{"compound": "TiHfPb₂O₆", "space_group": "Imm2, no. 44", "method": "SevenNet-0 (machine-learned potential)", "formation energy [eV per atom]": -2.47}
{"compound": "MnBaNaF₆", "space_group": "Cc, no. 9", "method": "PBE+U", "formation energy [eV per atom]": -3.34}
{"compound": "VNi₂Sb", "space_group": "Fm-3m, no. 225", "method": "PET-OMat-S (machine-learned potential)", "formation energy [eV per atom]": -0.04}
{"compound": "Nb₃Ta₂C₂N₃", "space_group": "Amm2, no. 38", "method": "MACE-MPA-0 (machine-learned potential)", "formation energy [eV per atom]": -0.73}
{"compound": "InCuCs₂Cl₆", "space_group": "Fm-3m, no. 225", "method": "PET-MAD-S 1.6 (machine-learned potential)", "formation energy [eV per atom]": -1.64}
{"compound": "La2YAl3O9", "space_group": "P-3m1", "method": "SevenNet-l3i5 (machine-learned potential)", "formation energy [eV per atom]": -3.27}
{"compound": "AlYSi₂O₇", "space_group": "C2, no. 5", "method": "PBEsol", "formation energy [eV per atom]": -3.14}
{"compound": "VMoTi₂Si₄", "space_group": "Pmmm, no. 47", "method": "r²SCAN", "formation energy [eV per atom]": -0.37}